{"formula": "OH-functionalized silicon (111) with a single Si-OH bond at each outermost atom", "case": "etch step (*Si)3Si(OH) + HF(g) + H2O(g) → (*Si)2SiF(OH) + *SiH + H2O(g) (HF breaking the Si-Si back bond, with H2O as the proton's relay), 1.15 nm² cell", "xc": "HSE06-D3(BJ)//r2SCAN+rVV10 with a CCSD(T) cluster correction", "remark": "r2SCAN+rVV10 missed its lab check on barriers; a higher saddle may lie on the way", "Ea (from the adsorbed state) [eV]": 2.24, "TS energy relative to isolated reactants [eV]": 0.78, "reverse activation energy relative to the adsorbed products [eV]": 1.98}
{"formula": "amorphous In-Ga-Zn oxide (In:Ga:Zn = 3:1:1)", "case": "O atom (bonded to 4 In; 3.86 Å from the defect) at an O vacancy holding one H (charge +1; as H on metal; the missing O was bonded to 1 In and 2 Ga; nearest metals Ga at 1.9 Å, Ga at 2.2 Å, In at 2.8 Å, In at 3.4 Å and In at 3.5 Å)", "xc": "DFT (r2SCAN)", "remark": "not checked against measurements; a learned potential made the glass; without the cell's charged background, about 0.2 eV higher per unit of positive charge; with the core hole its sign may differ", "O 1s binding energy shift without final-state effects, relative to the O average in the defect-free film [eV]": 0.10, "initial-state contribution to the O 1s binding energy shift, referenced to the same atom with no defect present [eV]": 0.11}
{"formula": "ring fragment cyclo[CH(SiCl)CHCHCHCH] adsorbed on the Si-terminated Mo5Si3(110) facet", "xc": "rev-vdW-DF2", "q_ads (Bader) [e]": -1.14, "work function change upon adsorption at one adsorbate per 1.01 nm² [eV]": -0.35, "highest harmonic vibrational frequency of the adsorbate [1/cm]": 3096}
{"formula": "Nb4N3", "sg": "I4/mmm", "case": "interstitial oxygen (O_i) diffusion, at rest O takes a site of N and pushes that atom out, at the highest saddle for diffusion within the (001) plane, O next to 6 Nb, host N displaced off the lattice sites", "xc": "DFT (r2SCAN)", "shortest O-Nb interatomic distance [Å]": 2.20, "distance from O to the nearest occupied ideal Nb lattice site [Å]": 1.98, "distance from O to the nearest N vacancy [Å]": 3.4}
{"formula": "Al4Sb3As", "sg": "P-43m", "case": "substitutional chromium impurity at the aluminum site (Cr_Al), an ordered alloy", "xc": "hybrid DFT (HSE06)", "shortest Cr–As separation, defect charge 0 [Å]": 2.51, "off-center displacement of Cr (charge state 0) [Å]": 0.20, "shortest Cr–As separation, defect charge -1 [Å]": 2.54, "off-center displacement of Cr (charge state -1) [Å]": 0.17}
{"formula": "a free-standing (001) film of 6 cation layers cut from polar orthorhombic (Pca21) ZrO2", "case": "polar axis c, 1×2 cell, with 2 × (OH⁻ added on the positive face and H⁺ added on the negative face), doped with 1 Ti for Zr per 53 Å² cell, dopants in the middle layers", "xc": "r2SCAN+rVV10", "remark": "not checked against measurements", "mean doping-induced bond-vector change in cation layer 1 from the positive polar face [Å]": 0.01, "mean doping-induced bond-vector change in cation layer 2 from the positive polar face [Å]": 0.01, "mean doping-induced bond-vector change in cation layer 3 from the positive polar face [Å]": 0.04, "mean doping-induced bond-vector change in cation layer 4 from the positive polar face [Å]": 0.08, "mean doping-induced bond-vector change in cation layer 5 from the positive polar face [Å]": 0.04, "mean doping-induced bond-vector change in cation layer 6 from the positive polar face [Å]": 0.03}
{"formula": "wurtzite GaN with Zn on 16.7% of the cation sites and Zr on 16.7% of the cation sites", "case": "(0001) film at 0% biaxial strain, one quasi-random Ga32Zn8Zr8N48 cell, uniform polarization reversal through the layered hexagonal structure", "xc": "r2SCAN+rVV10", "transition-state volume per cation [Å³]": 23.15, "transition-state c/a ratio": 1.534, "computed band gap Eg (at the transition state) [eV]": 1.81}
{"formula": "monoclinic hafnia", "case": "substitutional lanthanum impurity at the hafnium site adjacent to a substitutional tantalum impurity at the hafnium site (La_Hf–Ta_Hf), charge -1, spin 1/2, about C1 symmetry, nucleus: Hf with 7 O at 2.06 to 2.26 Å, 3.41 Å from the atom with the most spin", "xc": "DD-PBE0 on HSE06 geometries", "Voronoi atomic spin population ρ [electrons]": 0.010}
{"formula": "W diffusion along the Σ17 (530)[001] symmetric tilt grain boundary in bcc Mo", "xc": "RPBE", "remark": "the same calculation in r2SCAN missed its lab check", "segregation energy referenced to the solute's lowest-energy site in bulk Mo (negative values favor segregation) [eV]": 0.01}
{"formula": "CoSi2 (cobalt disilicide)", "case": "loosely packed step along the [11-2] direction on the (111) facet, fluorite structure, unreconstructed, one layer high", "xc": "RPBE on rescaled PBEsol geometries", "remark": "the same calculation in r2SCAN+rVV10 missed its lab check", "step-edge energy per unit length normalised by that of the close-packed B-type edge (triangular microfacet)": 1.34, "isolated-ledge energy per unit length extrapolated from vicinal surfaces with 5.6–13.1 Å wide terraces [meV/Å]": 179.4}
{"formula": "corundum (aluminum oxide)", "case": "substitutional silicon impurity at the aluminum site adjacent to a substitutional zirconium impurity at the aluminum site (Si_Al–Zr_Al), charge 0, C3 symmetry", "xc": "PBEsol at r2SCAN's lattice", "average distance between the defect Si atom and 3 neighboring O atoms [Å]": 1.732}
{"formula": "α-cristobalite SiO2(101) with 4.9 single silanols per nm²", "case": "band of the O-H stretch of OH bonded to Ta (3 modes per cell) at the reacting site before the step Ta-O-H* + HfCl4 → Ta-O-HfCl3* + HCl (earlier: TaCl5 binds at O-H and loses Cl as HCl, then H2O replaces the grafted group's Cl with OH, releasing HCl (four times)), 1.6 nm² cell", "xc": "DFT-PBEsol", "remark": "such values missed their lab check in r2SCAN+rVV10", "harmonic vibrational frequency (intensity-weighted average) [1/cm]": 3716}
{"formula": "a-SiO_x with x = 1.5 (simulation cell: Si44O66)", "case": "reaction Si-O + NH3 → Si-NH2 + H-O of one molecule with one Si-O bond, at one 1.63 Å bond picked for a low product, with the attacked Si bonded to 4 O, and the leaving O to 2 Si at an angle of 153° to the bond, at the transition state", "xc": "r2SCAN+rVV10", "remark": "the glass is a bond-switching model", "q_Bader(attacked Si) [e]": 3.24, "Bader charge of the leaving oxygen [e]": -1.53, "AIM charge on the nitrogen atom from the reactant molecule [e]": -1.50, "Bader effective charge of the H atom that undergoes transfer [e]": 0.55}
{"formula": "cubic yttria", "sg": "Ia-3", "case": "substitutional iron impurity at the yttrium site (Fe_Y), charge -2, spin 3/2, on the Y site with 6 O at a mean 2.28 Å, about C1 symmetry, nucleus: O with 4 Y at 2.23 to 2.30 Å, 3.77 Å from the atom with the most spin", "xc": "PBEsol on HSE06 geometries", "¹⁷O isotropic hyperfine coupling constant [MHz]": 1.46, "¹⁷O anisotropic hfi parameter (A∥ − a)/2 [MHz]": 0.14, "e²qQ/h for ¹⁷O [MHz]": -0.59, "Voronoi atomic spin population ρ [electrons]": -0.017}
{"formula": "H_i close to the Si(001)–Si2N2O boundary", "case": "0.4 Å into the amorphous Si2N2O from interface 2, bonded to 1 N at charge +1, bonded to 1 N at charge -1", "xc": "hybrid DFT (HSE06)", "remark": "one site in one model; one charge is only metastable; the H stays a proton, with its electrons on the stack's own atoms; this method missed its lab check; includes rebonding", "defect level for the vertical transition from charge 0 to +1, measured from the silicon valence band edge [eV]": 0.03, "lattice relaxation energy following the vertical 0 → +1 transition [eV]": 1.80, "offset ΔQ of the potential energy minima in the configuration coordinate diagram, +1/0 [amu^½ Å]": 10.4}
{"formula": "the first intermediate in the aqueous cleavage of the Si-O bond of Si(OSiH3)F2-OSiH3 (a cluster model of SiO2) by HF2⁻", "case": "1 further explicit water, etchant at 1 mol/L, associative path; at this point: adduct", "xc": "ωB97M-V/SMD//B3LYP-D4", "Wiberg bond order between the central Si and the leaving O": 0.65, "charge of the central Si in Knizia's intrinsic atomic orbital scheme [e]": 2.00, "intrinsic atomic orbital (IAO) charge of the departing oxygen [e]": -1.00}